rock-salt titanium(IV) carbide (+1.5% strain applied along the [001] axis) was studied in r2SCAN+rVV10, where its DOS within ~0.2 eV of E$_{F}$ equals 0.128 states/eV per atom, its direction-averaged Drude plasma frequency equals 3.823 eV, its intraband plasma energy for polarisation parallel to the basal plane equals 3.815 eV, its c-axis Drude plasma frequency equals 3.839 eV, its direction-averaged ρλ equals 23.20 10⁻¹⁶ Ω m² and its in-plane ρ$_{0}$ × λ (⊥ c) equals 23.24 10⁻¹⁶ Ω m².
Within WC, tetragonal CuTi$_{2}$As$_{3}$ (P$\bar{4}$m2) is found to have a DOS within ~0.2 eV of E$_{F}$ of 0.553 states/eV per atom.
hexagonal Ti$_{4}$C$_{2}$SSe (P$\bar{6}$m2) was studied in HSE03+SOC, where its DOS within ~0.2 eV of E$_{F}$ equals 0.234 states/eV per atom.
TaNi2Si2 (I4/mmm) was studied in GGA-PBEsol, where its DOS within ~0.2 eV of E$_{F}$ equals 0.498 states/eV per atom, its modulus of rigidity (Hill average) equals 83.86 GPa, its modulus of elasticity (Hill average) equals 223.0 GPa, its elastic tensor component C$_{11}$ equals 284.5 GPa, its elastic tensor component C$_{12}$ equals 186.0 GPa and its elastic tensor component C$_{13}$ equals 172.1 GPa.